Computed values

| Crystal | Symmetry | System | Method | Remark | Result |
|---|---|---|---|---|---|
| tetragonal Li2GeF6 | P42/mnm, #136 | - | DFT (r2SCAN) | - | vibrational free energy at 50 K 62 meV atom⁻¹; vibrational free energy at 100 K 61 meV atom⁻¹; vibrational free energy at 200 K 52 meV atom⁻¹; vibrational free energy at 298 K 36 meV atom⁻¹; vibrational free energy at 600 K -51 meV atom⁻¹; vibrational free energy at 1000 K -222 meV atom⁻¹ |
| monoclinic ordered Mg0.5Hg0.5S | Cm, #8 | at T = 300 K | DFT (r2SCAN) | - | κph 1.5 W/(m K); kL (no isotope scattering) 1.5 W/(m K); phonon thermal conductivity for a grain size of 100 nm 1.2 W/(m K); phonon thermal diffusivity Dph 0.94 mm²/s; volumetric heat capacity at constant volume 1.55 MJ/(m³ K); heat-capacity-weighted anharmonic phonon linewidth as a percentage of frequency 4.0 |
| monoclinic LaP2 | Cc, #9 | - | DFT (r2SCAN) | - | upper-bound estimate of the polarization reversal barrier Eb 235 meV atom⁻¹; polar double-well depth (upper bound) 235 meV atom⁻¹; energy of the nonpolar reference structure relative to the polar phase 235 meV atom⁻¹ |
| MgCd3Te4 | P-43m | - | DFT (r2SCAN) | - | lattice dilation term of the bandgap temperature coefficient at 300 K -0.04 meV/K; thermal-expansion term of the zero-point band-gap renormalisation -12 meV; thermal expansion (TE) correction to the static-lattice bandgap at 300 K -15 meV |
| NaFeF3 | Pnma | - | r²SCAN+U | without LO-TO splitting | highest-frequency Γ mode without LO–TO splitting 494 1/cm |
| BeAs2 | P21/c | holes | r²SCAN with spin–orbit coupling | The undoped crystal's own electrons and holes change the coefficient by 10 μV/K or more up to 10¹⁸ per cm³ at 900 K, and the second set's often at heavier doping and lower temperature too. Those values hang on the gap, and on giving electrons and holes the same relaxation time. r2SCAN usually makes a gap too narrow. HSE06 gives these bands a gap of 1.40 eV | maximum power factor divided by relaxation time at 300 K 10 ×10¹⁰ W/(m K² s); maximum power factor divided by relaxation time at 600 K 21 ×10¹⁰ W/(m K² s); maximum power factor divided by relaxation time at 900 K 33 ×10¹⁰ W/(m K² s) |
| monoclinic ordered MgGeAs1.5P0.5 | C2, #5 | - | r²SCAN with spin–orbit coupling | - | undoped electrical conductivity over relaxation time along the best-conducting direction at 900 K 0.0011 ×10¹⁸ per Ω m s; σ2/τ (undoped, 900 K) 0.00098 ×10¹⁸ per Ω m s; electrical conductivity divided by relaxation time (undoped, third-best conducting axis, 900 K) 0.00094 ×10¹⁸ per Ω m s |
| Y3WO6(BO3) | P63 | at 600 K | DFT (r2SCAN) | - | median free path of the heat carriers 7.5 nm; median vg of heat-carrying phonons 3.0 km/s; median phonon lifetime (heat-carrying modes) 2.1 ps |